At the PET-OMAD-S (machine-learned potential) level, ordered AlP0.2Sb0.8 in No. 82 (+1.2% isotropic strain within the (001) plane) shows a ΔE vs. the undeformed cell of 1.913 meV per atom and an average in-plane stress (tensile positive) of 0.948 GPa. At the PBEsol level, ordered Ge0.25Si0.75 in No. 160 (+0.8% isotropic strain within the (0001) plane) shows a ΔE vs. the undeformed cell of 1.660 meV per atom and an average in-plane stress (tensile positive) of 1.608 GPa. At the PET-MAD-S 1.6 (machine-learned potential) level, wurtzite indium phosphide (under uniaxial strain of +1.5% in the [1-100] direction) shows a ΔE vs. the undeformed cell of 1.478 meV per atom and a uniaxial stress (tension positive) of 1.248 GPa. At the HISS level, WC-type ZrS in P-6m2 (-2% biaxial strain in the (10-10) plane) shows a ΔE vs. the undeformed cell of 14.11 meV per atom and an average in-plane stress (tensile positive) of -6.642 GPa. According to optPBE-vdW, Mg2CdZnO4 in P-4m2 (+0.5% uniaxial strain along [001]) has a ΔE vs. the undeformed cell of 0.038 meV per atom and a uniaxial stress (tension positive) of 0.238 GPa. According to HISS, ordered In0.25Ga0.75P0.5Sb0.5 in No. 160 (+1.5% shear deformation between [11-20] and [1-100]) has a ΔE vs. the undeformed cell of 1.185 meV per atom and a shear component of the stress tensor of 0.912 GPa. At the PBEsol level, LaLu3O6 in No. 31 (under biaxial strain of +2% in the (100) plane, other dimensions fixed) (remark: doubtful: two programs disagree under PBEsol) shows a ΔE vs. the undeformed cell of 10.37 meV per atom. At the LDA level, MgCdSe2 in P-4m2 (-1.2% biaxial strain in the (001) plane) shows a ΔE vs. the undeformed cell of 1.070 meV per atom and an average in-plane stress (tensile positive) of -0.543 GPa.